Computed values

When MgHfPd in P4/nmm is calculated with r²SCAN, the density is 9.28 g/cm³, the energy above competing phases is -16 meV/atom, the cohesive energy is 4.60 eV/atom and the states at Fermi level is 0.52 per eV per atom. When α-cadmium diphosphide is calculated with r2SCAN+rVV10, the density is 4.18 g/cm³, the energy above competing phases is -28 meV/atom and the cohesive energy is 2.98 eV/atom. In experiments on it, the density is 4.19 g/cm³ (α, single crystal, directly measured density). When CaTc3Co3P4 in P-6m2, No. 187 is calculated with r²SCAN, the density is 7.38 g/cm³, the energy above competing phases is 26 meV/atom, the cohesive energy is 5.08 eV/atom and the states at Fermi level is 0.36 per eV per atom. We ran r²SCAN on L21 MgNi2Sn and found that its density is 7.58 g/cm³, its cohesive energy is 3.80 eV/atom and its states at Fermi level is 0.479 per eV per atom.